| crystal | symmetry | system | method | remark | distance between Ag and its nearest neighbor O in the -2 charge state [Å] |
|---|---|---|---|---|---|
| hafnium zirconium oxide (HfZrO4) | P-1, No. 2 | interstitial Ag (Ag_i), ordered phase of the alloy | r²SCAN | this charge state isn't settled | 2.17 |